1. single interstitial Ir atom in a-W₂N, starting positions at the largest voids, after relaxation, mean over sites: RPBE on r2SCAN geometries (remark: the same calculation in r2SCAN missed its lab check; a learned potential made the glass; the glass settled further at some sites; single hops understate the barrier to diffusion) barrier of the easiest single hop 1.66 eV, solution energy at the easiest hop's saddle (against bulk Ir) 1.99 eV
2. single interstitial Y atom in a-WN, starting positions at the largest voids, after relaxation, mean over sites: PBEsol on r2SCAN geometries (remark: the same calculation in r2SCAN missed its lab check; a learned potential made the glass; other atoms move most in some hops; some hops don't start from their lowest state; the glass settled further at some sites; single hops understate the barrier to diffusion) barrier of the easiest single hop 1.96 eV, solution energy at the easiest hop's saddle (against bulk Y) -1.16 eV
3. single interstitial Cu atom in a-Ni₆₀Nb₄₀, starting positions at the largest voids, after relaxation, mean over sites: PBEsol on r2SCAN geometries (remark: the same calculation in r2SCAN missed its lab check; a learned potential made the glass; other atoms move most in some hops; single hops understate the barrier to diffusion) barrier of the easiest single hop 1.22 eV
4. single interstitial Na atom in a-WN, starting positions at the largest voids, after relaxation, mean over sites: PBEsol on r2SCAN geometries (remark: the same calculation in r2SCAN missed its lab check; a learned potential made the glass; other atoms move most in some hops; single hops understate the barrier to diffusion) barrier of the easiest single hop 2.61 eV, solution energy at the easiest hop's saddle (against bulk Na) 2.27 eV
5. single interstitial Ir atom in a-Ru₅₀Ta₅₀, starting positions at the largest voids, after relaxation, mean over sites: PBEsol on r2SCAN geometries (remark: the same calculation in r2SCAN missed its lab check; a learned potential made the glass; single hops understate the barrier to diffusion) barrier of the easiest single hop 1.03 eV
6. single interstitial W atom in a-TaC, starting positions at the largest voids, after relaxation, mean over sites: PBEsol on r2SCAN geometries (remark: the same calculation in r2SCAN missed its lab check; a learned potential made the glass; a lower path may be missing; the glass settled further at some sites; single hops understate the barrier to diffusion) barrier of the easiest single hop 2.14 eV, solution energy at the easiest hop's saddle (against bulk W) 1.44 eV
7. an extra W atom in amorphous TiSi, relaxed from the largest voids, mean over sites: RPBE on r2SCAN geometries (remark: the same calculation in r2SCAN missed its lab check; a learned potential made the glass; single hops understate the barrier to diffusion) barrier of the easiest single hop 1.57 eV, solution energy at the easiest hop's saddle (against bulk W) 1.97 eV
8. single interstitial Re atom in a-Ti₄₂C₁₇N₄₁, starting positions at the largest voids, after relaxation, mean over sites: r2SCAN meta-GGA (remark: this method missed its lab check; a learned potential made the glass; single hops understate the barrier to diffusion) barrier of the easiest single hop 1.26 eV, solution energy at the easiest hop's saddle (against bulk Re) 2.52 eV